First-principles data

Calculations on NbSeS (space group P3m1) with MACE-MPA-0 (machine-learned potential) (remark: doubtful: it includes the strain energy of another functional's geometry) yield a ΔE relative to the P3̄m1 ordered structure (25% unlike pairs) of 0.417 meV per atom.